Simulation summary

When RhBO3 [R-3c] is calculated with r2SCAN, the B/G is 1.95, the longitudinal elastic wave velocity (v_l) is 8.08 km/s, the v_t is 4.46 km/s, the average acoustic velocity is 4.97 km/s, the Debye temperature is 711 K and the amorphous limit of the lattice thermal conductivity is 2.2 W/m-K.